DFT results

bare NiAl(110) surface, surface Al atom (bonded to 6 Ni and 2 Al, and to F and N of the adsorbate; 0.3 Å above the adsorbate-free surface's top heavy atom) beside reacted NF3 (split into N (on Al and Ni) and 3 × F (on Al)), coverage 1.08 per nm² by r2SCAN+rVV10 (remark: other products may be lower) -> Al-Ni bond length (min) 2.60 Å, longest Al–Ni bond length 2.79 Å, min. Al-Al bond distance 3.00 Å, Al-Al bond length (max) 3.01 Å, surface–adsorbate Al–F bond length 1.67 Å, surface–adsorbate Al–N bond length 1.95 Å